r2SCAN on HSE06 geometries gives Si on Hf's site next to Sn on Hf's site in monoclinic HfO2 in P21/c (charge -1, spin 1/2, about C1 symmetry, nucleus: O with 2 Hf at 2.04 to 2.06 Å and 1 Sn at 2.16 Å, 2.16 Å from the atom with the most spin) (remark: this charge is never the stable one) a ¹⁷O quadrupolar coupling constant C_Q of 1.04 MHz and a ∫(ρ↑ − ρ↓) dV over the atom's Voronoi cell of 0.052 electrons. r2SCAN on HSE06 geometries predicts that zinc on the aluminum site next to chlorine on the oxygen site in alpha-Al2O3 (charge +1, spin 1/2, about C1 symmetry, nucleus: O with 4 Al at 1.88 to 2.05 Å, 2.39 Å from the atom with the most spin) has a ¹⁷O quadrupolar coupling constant C_Q of -1.54 MHz and a ∫(ρ↑ − ρ↓) dV over the atom's Voronoi cell of 0.198 electrons. r2SCAN on HSE06 geometries predicts that Ga on Zr's site next to a vacancy of O in monoclinic ZrO2 in P21/c (charge 0, spin 1/2, on the O site with 3 Zr at a mean 2.09 Å, about C1 symmetry, nucleus: O with 3 Zr at 2.06 to 2.17 Å, 4.58 Å from the atom with the most spin) (remark: this charge is never the stable one) has a ¹⁷O quadrupolar coupling constant C_Q of 1.61 MHz and a ∫(ρ↑ − ρ↓) dV over the atom's Voronoi cell of 0.056 electrons.